cubic molybdenum (Mo) (space group Im$\bar{3}$m, No. 229), $\mathrm{Pd_{Mo}}$
functional: RPBE
remark: the same calculation in PBEsol missed its lab check
relaxation volume: -0.2 Å³
slope of the defect formation energy versus biaxial strain in the (110) plane (tensile positive): 3 meV/%
strain derivative of the defect formation energy under uniaxial tension along [100]: 2 meV/%

cubic yttrium sesquioxide, $\mathrm{H_{i}}$-$\mathrm{V_{O}}$ pair, defect charge of -1
functional: r2SCAN
remark: leaves out electrons in basins with no nucleus
Bader effective charge of an individual O atom at a distance of 4.5 Å from the defect center: -1.48 e
Bader effective charge of an individual O atom at a distance of 5.1 Å from the defect center: -1.47 e
Bader effective charge of an individual Y atom at a distance of 5.4 Å from the defect center: 2.20 e
Bader effective charge of an individual Y atom at a distance of 5.5 Å from the defect center: 2.21 e

the gas-phase reaction MoOF4 + SiH3NHSiH3 → Mo(N(SiH3)2)(OH)F4, second reactant: a molecular model of an imide bridge; surface modeled: silicon nitride
functional: CCSD(T)//ωB97X-D3(BJ)
remark: not checked against measurements
Δ$_r$H(298 K): 62.5 kJ mol⁻¹

amorphous HfO$_2$ with 6.7 OH/nm², tetrakis(ethylmethylamido)hafnium adsorbed on a full inhibitor layer of aniline (bound by aniline + OH* → C6H6N* + H2O; 4.2 per nm²), simulation cell cross-section 1.19 nm²
functional: transition-state theory on HSE06-D3(BJ)//r²SCAN+rVV10
remark: not checked against measurements; crowded by its periodic images; one patch of a glass that a learned potential made; with estimated vibrations
log10[k$_{des}$,mol (s⁻¹)] at 150 °C: 11.2
log10[k$_{des}$,mol (s⁻¹)] at 250 °C: 13.0